First-principles data

optB88-vdW//r2SCAN+rVV10 predicts that the reaction [C6H6N]* + ZrCl4 → Cl* + [C6H6N]ZrCl3 at a full inhibitor layer of aniline (bound by aniline + OH* → C6H6N* + H2O; 4.2 per nm²) on amorphous HfO2 surface bearing 6.7 OH groups per nm² (1.19 nm² periodic slab model) (remark: not checked against measurements; one patch of a glass that a learned potential made) has a transition-state energy (relative to the separated reactants) of 0.53 eV, an activation barrier (from the adsorbed state) of 1.22 eV, a reaction energy (from the separated reactants to the adsorbed products) of -0.96 eV and a reaction energy (from the separated reactants to the separated products) of 0.15 eV.